Calculated properties

Ti2Br4ICl (space group #6) | r2SCAN+D3(BJ) | average distance between I and its 2 nearest neighbours: 2.809 angstrom | average distance between Cl and its 2 nearest neighbours: 2.376 angstrom
PtI2Br (space group #15) | r²SCAN | average distance between I and its 2 nearest neighbours: 2.812 angstrom